Computed values

Compound	Case	Theory	Isotropic ¹⁴N hyperfine coupling a [MHz]	Axial ¹⁴N hyperfine coupling b (A∥ = a + 2b) [MHz]	Quadrupole coupling eQVzz/h of ¹⁴N [MHz]	Net spin on the atom (in its Voronoi cell) [electrons]
aluminium nitride	Fe on the Al site, charge 0, spin 5/2, about C3v symmetry, nucleus: N with 3 Al at 1.88 Å and 1 Fe at 1.97 Å, 1.97 Å from the atom with the most spin	PBEsol on HSE06 geometries	3.42	0.87	0.36	0.212